DFT results

wurtzite-derived Mg2SbN3 in Cmc21 / r²SCAN+D3(BJ) / energy of formation: -0.58 eV/atom
AuZn2Y2Ca in No. 107 / HSE / energy of formation: -0.50 eV/atom
NbRb4O4 in No. 12 / r²SCAN+rVV10 / energy of formation: -1.80 eV/atom
ReAlSn in P4/nmm / r²SCAN / energy of formation: 0.01 eV/atom
Hf4N in No. 65 / r²SCAN / energy of formation: -0.81 eV/atom
Be3MgS2Te2 in No. 38 / HSE / energy of formation: -0.79 eV/atom
In2LaCsBr6 in No. 146 / GGA-PBEsol / energy of formation: -1.51 eV/atom
In2Sr2O5 in No. 121 / r²SCAN+D4 / energy of formation: -2.31 eV/atom